Simulation summary

[ωB97X-D3(BJ)] gaseous InMe2(SMe)⁻, doublet, anion of: (methanethiolato)dimethylindium: zero-point vibrational energy (ZPVE) = 2.940 eV
[ωB97M-V//ωB97X-D3(BJ)] gaseous TiO(OH), name: hydroxooxotitanium (remark: a ground state's spin is unsure): ΔE_relax (anion, neutral geometry → anion geometry) = -0.11 eV
[CCSD(T)//ωB97X-D3(BJ)] unimolecular decomposition of PCl2(SH)(g) to PCl(SH)(g) and Cl(g) (remark: not checked against measurements): bond dissociation energy at 0 K = 3.20 eV
[r²SCAN+rVV10] Si0.5Ge0.5(100)-(2×1) with one H per dimer atom, etch step (*Ge)2SiH2 + H(g) → (*Ge)SiH3 + *Ge• (H• breaking the Si-Ge back bond, from the Si side; once the site has reacted with 1 H2), at a site where one Si atom starts bonded to H at 1.49, H at 1.49, Ge at 2.38, Ge at 2.38 Å, 1.22 nm² cell (remark: this method missed its lab check on barriers; no saddle was found; one random arrangement of the alloy; semilocal DFT tends to lower or remove radicals' barriers): ETS − EIS = 0.00 eV
[rev-vdW-DF2] reaction Ti(N(CH3)2)3(Cp)* → Ti(N(CH3)2)2(Cp)* + N(CH3)2* on Si-terminated C49-TiSi2(021) (axes a < c < b) (remark: this method missed its lab check): forward activation barrier from the adsorbed reactant = 0.61 eV, apparent activation energy relative to the gas-phase reactant = -0.62 eV
[r2SCAN meta-GGA] cubic SiC (3C, F-43m) with 3.12% of the carbon atoms replaced by boron (1.5×10²¹ cm⁻³), periodic array of neutral dopants, at the undoped r2SCAN lattice, no spin-orbit coupling (remark: not checked against measurements): depth of EF below the valence-band edge for rigid undoped-host bands with the same hole count = 0.159 eV, rigid-band DOS at EF of the host at the same p-type carrier concentration = 1.3e+22 per eV per cm³
[r2SCAN meta-GGA] trigonal yttrium oxide fluoride, point defect N_i: nitrogen Bader net charge at a total defect charge of +3 = 0.39 e, nitrogen Bader net charge at a total defect charge of +2 = 0.08 e, nitrogen Bader net charge at a total defect charge of +1 = -0.27 e, nitrogen Bader net charge at a total defect charge of -1 = -1.12 e
[LAK with a full core hole on r²SCAN geometries] amorphous oxide with a metal composition of In:Ga:Zn = 5:1:3, O atom (neighbours In at 2.10 Å (which has 5 O), In at 2.11 Å (6 O), In at 2.15 Å (6 O)), defect-free, quenched sample 1, 1 eV broadening, energy scale calibrated to ZnO's measured peak (remark: such values missed their lab check; a learned potential made the glass): photon energy at which the O K-edge absorption cross section first reaches 0.25 Mb = 531.20 eV, O K-edge absorption centroid position in the 528–548 eV window = 538.19 eV, O K-edge XAS peak position (1st of 4 peaks) = 532.8 eV, energy position of oxygen K-edge XANES peak 2 of 4 = 534.4 eV, E_peak (O K-edge absorption, peak 3 of 4) = 537.4 eV, oxygen K-edge absorption peak energy (4th of 4 peaks) = 544.7 eV